DFT results

LaGa2Si2 in P-3m1 / PBEsol / lowest optical phonon frequency at Γ (imaginary shown as negative): 84.78 cm^-1 / 300 K lattice-scattering resistivity in the basal plane: 28.41 μΩ·cm / ρ_ph(300 K) along c: 65.08 μΩ·cm / electron-phonon mass enhancement parameter λ: 0.530 / electronic mean free path at room temperature: 5.852 nm